| Crystal | Symmetry | Functional | Mean atomic volume [Å^3/atom] |
|---|---|---|---|
| NbTiCP | P63mc, no. 186 | r2SCAN | 13.1 |
| Co4Hf4Si7 | I4/mmm, no. 139 | r2SCAN | 13.6 |
| Ga14ZnMg | Cmmm, no. 65 | r2SCAN | 17.6 |
| Fe7Ta2 | Fmmm, no. 69 | r2SCAN | 12.9 |